Computed values

## monoclinic HfO2 (11-1)/monoclinic Y2SiO5 (10-1) stack
r2SCAN+rVV10 results
ideal work of separation (W_sep): 1.65 J m⁻²
minimum interfacial distance: 2.05 Å
potential step due to the interface dipole: 0.36 eV

## corundum-structured In2O3 (11−20) covered by Sb (0001)
r2SCAN+rVV10 results
remark: this method failed a lab check: a work of adhesion's change between two substrates
separation work: 0.54 J m⁻²
work of adhesion (capped at twice the metal surface energy): 0.54 J m⁻²